First-principles data

NiSr3Sb2O9 (P-3m1, No. 164) | HSE06 | formation energy from the elements: -2.18 eV/atom
In2AsP (Imma) | vdW-DF3-opt2 (remark: doubtful: it includes the strain energy of another functional's geometry) | formation energy from the elements: -0.03 eV/atom
Fe-Co-Pt compound Fe14CoPt (I4/mmm, No. 139) | r2SCAN (remark: doubtful: it includes the strain energy of another functional's geometry) | formation energy from the elements: -0.09 eV/atom
LiZn2AlSe4 (lithium zinc aluminum selenide) (I-4, No. 82) | PET-MAD-S 1.6 (machine-learned potential) | formation energy from the elements: -1.06 eV/atom
Cd3Pb2SeTe4 (I4mm, No. 107) | MACE-MPA-0 (machine-learned potential) | formation energy from the elements: -0.35 eV/atom
RhAgCu2 (Pmm2) | HSE06 (remark: doubtful: it includes the strain energy of another functional's geometry) | formation energy from the elements: 0.12 eV/atom
LaTeSe2O (P4/nmm) | MACE-MPA-0 (machine-learned potential) | formation energy from the elements: -1.64 eV/atom
Y-Sc-Sn compound YScSn6 (P4/mmm, No. 123) | LDA (remark: doubtful: it includes the strain energy of another functional's geometry) | formation energy from the elements: -0.42 eV/atom
Co3Ru3Al5Ge (cobalt ruthenium aluminum germanide) (Cmm2, No. 35) | r2SCAN | formation energy from the elements: -0.58 eV/atom
Lu2S2Te (P-3m1, No. 164) | HSE06 | formation energy from the elements: -1.96 eV/atom
ordered Ta0.75Nb0.25Al3 (Im-3m, No. 229) | WC (remark: doubtful: it includes the strain energy of another functional's geometry) | formation energy from the elements: -0.17 eV/atom
GaIn6P4As3 (R3m, No. 160) | PBEsol | formation energy from the elements: -0.21 eV/atom